Within DD-PBE0, a single N-for-O substitution in an amorphous oxide with cation composition In:Ga:Zn = 3:1:1 (at an O site originally bonded to In at 2.10 Å, In at 2.18 Å, In at 2.23 Å, In at 2.40 Å) (remark: a learned potential made the glass; not checked against measurements, and a related check on crystals missed; one site in one model) is found to have a reaction energy ΔE for V_O (charge 0) + ½N2 → filled site (charge -1) with EF at the conduction band minimum (negative if favourable) of -0.23 eV and a reaction energy ΔE for V_O (charge +2) + ½N2 → filled site (charge -1) with EF at the conduction band minimum (negative if favourable) of -0.44 eV.
Within DFT-r2SCAN, the Σ5 (001) twist grain boundary in fcc Al is found to have a distance from the center of the largest interstitial hole to the nearest nucleus of 2.11 Å.
Within harmonic transition-state theory on r2SCAN+rVV10//rev-vdW-DF2, the step Ru(CH3)* + H* ⟶ CH4* + Ru* on the Ru(0001) slab (remark: the same calculation in rev-vdW-DF2 missed its lab check on barriers; only an estimate, as no saddle converged) is found to have a log10 k_fwd (s⁻¹ per site, unit coverages) at 200 °C of 3.2, a log10 k_fwd (s⁻¹ per site, unit coverages) at 300 °C of 4.9, a log10 k_fwd (s⁻¹ per site, unit coverages) at 400 °C of 6.1 and a log10 kb (s⁻¹ per site, unit coverages) at 300 °C of 8.8.
co-substituted layered hexagonal Al0.67Sc0.33N (no buckling allowed) with Be at a cation fraction of 2.08% and O at an anion fraction of 2.08% (stress-free, one quasi-random Al31Sc16BeN47O cell) was studied in DFT-PBEsol (remark: not checked against measurements), where its a-axis lattice constant equals 3.429 Å and its unit-cell dimension along the c axis equals 4.273 Å.
Within PBEsol on rescaled r2SCAN geometries, an unsupported 4.95-nm-thick nanosheet with (111) faces, made of scandium trialuminide (Al3Sc) [Pm-3m, cubic] (21 atomic layers, 300 K, current along [1-21]) (remark: not checked against measurements) is found to have a ballistic Landauer conductance per unit width at μ − EF = -0.2 eV of 27.7 G₀/nm, a ballistic Landauer conductance per unit width at μ − EF = -0.1 eV of 26.4 G₀/nm, a ballistic Landauer conductance per unit width at μ − EF = +0.1 eV of 24.4 G₀/nm and a ballistic Landauer conductance per unit width at μ − EF = +0.2 eV of 24.3 G₀/nm.
N2H4 adsorbed on the Ir(111) surface was studied in rev-vdW-DF2, where its smallest bond length between N of the adsorbate and Ir of the surface equals 2.14 Å, its N–H bond length in the adsorbate equals 1.03 Å and its intramolecular N–N bond length of the adsorbed species equals 1.49 Å.
gaseous RhI(CO)3⁺ (doublet, cation of: tricarbonyliodorhodium) was studied in ωB97X-D3(BJ), where its Hirshfeld charge q(Rh) equals 0.34 e, its Hirshfeld charge q(I) equals 0.17 e, its lowest carbonyl ligand Hirshfeld charge q(CO) equals 0.16 e, its max. signed Hirshfeld charge on one CO ligand equals 0.17 e, its Rh Hirshfeld spin population equals 0.49 and its I Hirshfeld spin population equals 0.49.
cyclo[CH2CH2CH2CH2CH2] adsorbed on Si-terminated hexagonal MoSi2(10-11) was studied in detailed balance with unit sticking on r2SCAN+rVV10//rev-vdW-DF2 (remark: the same calculation in rev-vdW-DF2 missed its lab check on binding energies), where its log10 k_des (s⁻¹) at 200 °C equals 11.7, its log10 k_des (s⁻¹) at 300 °C equals 12.3 and its log10 k_des (s⁻¹) at 400 °C equals 12.7.
Within r2SCAN-D4//ωB97X-D3(BJ), the gas-phase dissociative ionization e⁻ + Co(CO)(NO)(PH3) → Co(CO)(PH3) + NO⁺ + 2 e⁻ (remark: not checked against measurements; the double hybrid and the other functionals disagree) is found to have a thermochemical threshold at 0 K of 12.10 eV.
gaseous TiCl(NMe2) (name: chloro(dimethylamido)titanium) was studied in binary-encounter-Bethe (BEB) theory on Hartree-Fock orbitals with an ωB97M-V threshold (remark: not checked against measurements; Hartree-Fock's electronic state may differ from DFT's), where its Maxwellian-averaged ionization rate coefficient at an electron temperature of 2 eV equals 6.2e-16 m³/s, its Maxwellian-averaged ionization rate coefficient at an electron temperature of 3 eV equals 3.9e-15 m³/s, its Maxwellian-averaged ionization rate coefficient at an electron temperature of 5 eV equals 2.2e-14 m³/s and its Maxwellian-averaged ionization rate coefficient at an electron temperature of 10 eV equals 1.1e-13 m³/s.
Within DFT-HSE06, an interstitial O atom close to the interface of a-Al2O3 with bixbyite-type In2O3(001) (1.9 Å into the amorphous Al2O3 from interface 2, bonded to 2 Al + 1 In at charge +2, bonded to 4 Al at charge -2) (remark: one site in one model; the defect moves or rebonds away from this site; its depth differs with its charge; this method missed its lab check) is found to have a Fermi contact coupling of 17O at the atom carrying the most spin, charge state +1 of -46.9 MHz.
Within r2SCAN+rVV10, a vacuum-separated ZrO2 (011) slab containing 8 cation planes and constructed from the non-centrosymmetric orthorhombic structure (space group Pca2_1) (polar axis c, with 4 H2O taken up on each face per 38 Å² cell) (remark: not checked against measurements; some molecules are loosely bound and turn easily; sensitive to the arrangement of H; the k-mesh can miss a band edge) is found to have an ionization potential E_vac − E_VBM at the positively polarized surface of 5.19 eV, an ionisation energy at the polarisation's negative face of 6.06 eV, an electron affinity E_vac − EC on the side with positive bound polarization charge of 2.12 eV, an Eea (negatively polarised face) of 2.99 eV and a calculated energy gap (counting any surface states) of 3.07 eV.
A surface O atom (bonded to 2 Al, and to Si of the adsorbate; 0.1 Å above the adsorbate-free surface's top heavy atom; one of 2 alike) beside the adsorbed product of the step O-H* + O-SiMe2(NMe2)* → (O)2SiMe2* + HNMe2 (earlier: SiMe2(NMe2)2 binds at O-H and loses NMe2 as HNMe2) on hydroxylated (0001) surface of α-Al2O3 with a bridging OH density of 15.3 nm⁻² (coverage 0.73 per nm²) was studied in r2SCAN on r2SCAN+rVV10 geometries (remark: the product may have lower forms), where its ground-state QTAIM charge of O equals -1.65 e, its net Bader charge of the core-ionized oxygen atom, core-hole charge included equals -0.94 e and its initial-state O 1s CLS range over like atoms (max − min) equals 0.12 eV.
Within ωB97X-D3(BJ), gaseous RhClBr⁻ (triplet, anion of: bromochlororhodium) is found to have an ω_1 (harmonic, 4 modes in ascending order) of 65 cm^-1, an ω_2 (harmonic, 4 modes in ascending order) of 66 cm^-1, an ω_3 (harmonic, 4 modes in ascending order) of 207 cm^-1 and an ω_4 (harmonic, 4 modes in ascending order) of 317 cm^-1.
Within PBEsol + Boltzmann transport with a constant mean free path, Heusler Ni2HfAl (r2SCAN structure) (remark: not checked against measurements) is found to have a [ρ(B) − ρ(0)]/ρ(0) (orbital, B ⊥ J, mean of three axes, Bλ = 100 T nm) of 1.2 %, a [ρ(B) − ρ(0)]/ρ(0) (orbital, B ⊥ J, mean of three axes, Bλ = 1000 T nm) of 39 %, a longitudinal Lorentz-force magnetoresistance Δρ/ρ0 (three-axis mean, B × mean free path = 100 T nm) of 0.72 % and a longitudinal Lorentz-force magnetoresistance Δρ/ρ0 (three-axis mean, B × mean free path = 1000 T nm) of 11 %.
Within DFT (LDA), polar orthorhombic (Pca21) ZrO2 with Ca on 3.12% of the cation sites and compensating vacancies on 1.56% of the O sites (clamped to the polar phase's (001) plane at +3% biaxial strain, in its own lowest orientation, one quasi-random Zr31CaO63 cell) (remark: not checked against measurements) is found to have a smallest of the three pseudocubic lattice parameters of 4.916 Å, a middle pseudocubic lattice parameter of 5.171 Å and a long-axis lattice parameter of the pseudocubic cell of 5.370 Å.
Ru on Al's site in Al3Ti [I4/mmm] (the 4d Al site, D022 structure) was studied in RPBE + defect scattering theory (remark: not checked against measurements), where its orientationally averaged specific residual resistivity (dilute limit) equals 46.4 μΩ cm per at.%.
a single Fe adatom on a MoS2 monolayer was studied in transition-state theory on HSE06//r2SCAN+rVV10 with r2SCAN+rVV10's prefactor (remark: the same calculation in r2SCAN+rVV10 missed its lab check on barriers), where its hopping rate per path in the easiest direction at 25 °C equals 9200 s⁻¹, its hopping rate per path in the easiest direction at 100 °C equals 550000 s⁻¹, its hopping rate per path in the easiest direction at 250 °C equals 5.9e+07 s⁻¹ and its hopping rate per path in the easiest direction at 400 °C equals 7.9e+08 s⁻¹.
the gas-phase dissociation GeMe(vinyl) → Ge(vinyl) + CH3 was studied in PBE0-D3(BJ)//ωB97X-D3(BJ) (remark: not checked against measurements), where its D_0 equals 2.71 eV.
Within RPBE + transition-state theory with r2SCAN vibrations, Ru_Al-V_Al pair in ruthenium aluminide (RuAl) [Pm-3m, cubic] (remark: the same calculation in r2SCAN missed its lab check on diffusion in compounds; its lowest form is Ru vacancy plus 2 × Ru on Al's site; uses lower magnetic states in which it wasn't relaxed) is found to have a log10 of the defect diffusion coefficient in cm²/s at 300 °C of -24.7.
Within r2SCAN-D4//ωB97X-D3(BJ), the gas-phase dissociation SiMe3 → SiMe2 + CH3 (remark: not checked against measurements) is found to have a D_0 of 2.80 eV.
*SiHCl3 → *SiCl3 + *H over W(110) was studied in RPBE//rev-vdW-DF2 (remark: it probably has a faster way to split; the saddle is mainly another motion than the bond's breaking; the reactant is unbound in this method, so this means little; the top lies below the separated reactants or products), where its activation energy from the adsorbed reactant equals -0.17 eV.
Within HISS, a Si vacancy near the heterointerface of Si0.75Ge0.25 coherently grown on Si(001) (4.8 Å into the Si from interface 1, at a site bonded to 4 Si, Fermi level at the VBM of Si0.75Ge0.25, against Si) (remark: one site in one model; not checked against measurements) is found to have a defect formation energy E_f for q = +2 of 4.73 eV, a defect formation energy E_f for q = +1 of 4.63 eV, a defect formation energy E_f for q = 0 of 4.82 eV, a defect formation energy E_f for q = -1 of 5.44 eV and a defect formation energy E_f for q = -2 of 6.37 eV.
The reaction [C4H9O3P]H* + Hf(NEtMe)4 → [C4H9O3P]Hf(NEtMe)3* + HNEtMe (Hf(NEtMe)4 = tetrakis(ethylmethylamido)hafnium) at a full inhibitor layer of butylphosphonic acid (bound by BuPO3H2 + OH* → PC4H10O3* + H2O; 3.4 per nm²) on OH-terminated amorphous SiO2 (4.1 OH nm⁻²) (1.45 nm² cell, gas at 10 Pa) was studied in transition-state theory on HSE06-D3(BJ)//r2SCAN+rVV10 (remark: not checked against measurements; a chelated product may be lower; from a constrained structure, not a true saddle; one patch of a glass that a learned potential made; the slab has a lower form; the top may be a constrained point on the way into the layer; with estimated vibrations), where its log10 of net reaction events per site per second at 150 °C, disregarding competing reactions equals -6.4, its log10 of net reaction events per site per second at 250 °C, disregarding competing reactions equals -6.6 and its log10 of net reaction events per site per second at 350 °C, disregarding competing reactions equals -6.7.
Within ωB97M-V//ωB97X-D3(BJ), the O-loss channel forming InBr⁻ in DEA to gaseous InOBr (remark: not checked against measurements) is found to have a thermochemical threshold at 0 K of 1.59 eV.
the ring opening of cyclic C6* to a C6* chain on the Rh(111) surface (chain-C6: a chain of bare carbon atoms, ring-C6: a ring of bare carbon atoms) was studied in non-spin-polarized r2SCAN+rVV10//rev-vdW-DF2 (remark: the same calculation in rev-vdW-DF2 missed its lab check; these minima needn't be the lowest), where its forward activation energy from the local minimum immediately preceding the transition state equals 1.169 eV and its reverse barrier height measured from the first local minimum past the saddle point equals 0.810 eV.
Within transition-state theory on HSE06-D3(BJ)//r2SCAN+rVV10, the reaction N-H* + SiH(NMe2)3 → N-SiH(NMe2)2* + HNMe2 (SiH(NMe2)3 = tris(dimethylamino)silane) on a-Si3N4 surface bearing 4.3 NH2 groups and 4.3 NH groups per nm² (1.16 nm² cell, gas at 10 Pa) (remark: r2SCAN+rVV10 missed its lab check on sticking probabilities; its edge-sharing tetrahedra may be unusually reactive; one patch of a glass that a learned potential made; the slab has a lower form) is found to have a common logarithm of the rate coefficient for the reverse process (per second) at 250 °C of -2.4 and a base-10 logarithm of the reactive sticking coefficient, 250 °C of -10.8.
Vacancy-mediated Cr diffusion on the Ni sublattice in MnP-type nickel monosilicide [Pnma, orthorhombic] (path: the lowest for long-range travel along one line) was studied in DFT-PBEsol (remark: a rival form or path lies close; not checked against measurements), where its ΔP_min, lowest principal value of the transition-state elastic dipole tensor less the orientational average of the ground-state one (P > 0 for expansion) equals -5.2 eV, its middle principal value of the elastic dipole difference between the transition state and the orientational average of the ground state, positive for expansion equals 1.0 eV and its highest principal value of the activation elastic dipole tensor (saddle point minus orientation-averaged ground state, positive for expansion) equals 16.8 eV.
an isolated pair of neutral Ge and Pb atoms (lowest electronic state found, spin-unrestricted) was studied in scalar-relativistic PBE0 (remark: unlike r2SCAN's), where its number of unpaired electrons (nα − nβ) at r = 0.4 Å equals 2 and its number of unpaired electrons (nα − nβ) at r = 0.45 Å equals 2.
Within ωB97X-D3(BJ) (ωB97X-V for some structures), the reactant complex for gas-phase oxidative addition of CH3OH to Ru(C6H6) to give RuH(C6H6)(CH3O) (triplet) is found to have a ΔS(298 K, 1 bar) relative to separated reactants of -128.8 J/(mol K).
An O atom (bonded to 3 In; 2.96 Å from the defect) at interstitial H (charge -1; as a hydroxyl; nearest metals Zn at 2.3 Å, In at 2.6 Å, In at 2.7 Å, In at 2.8 Å and Ga at 2.9 Å) in amorphous InGaZnO4 with a low mass density of 4.75 g cm⁻³ was studied in LAK on r2SCAN geometries (remark: such values missed their lab check; a learned potential made the glass; metals trap two of the electrons, and in HSE06 such forms are almost never as stable as charge +1; includes a lasting rearrangement of the glass), where its electric quadrupole coupling constant C_Q of the O-17 nucleus equals 4.67 MHz.
*BHI2 → *BHI + *I over Mo(321) was studied in RPBE//rev-vdW-DF2 (remark: not checked against measurements), where its ΔEr (each adsorbed species calculated separately) equals -2.79 eV.